DFT results

crystal	space group	method	remark	energy relative to the composition-weighted average of Ga₄P₃As and Ga₄N₃As in their Amm2 forms [meV atom⁻¹]
Ga₈PN₅As₂	Imm2, No. 44	DFT-PBE	doubtful: it includes the strain energy of another functional's geometry	50.92